r²SCAN run on ZrTiGe2O8 (space group Cmm2), (010) surface, 9.8 Å film finished: surface energy = 1.0 J/m²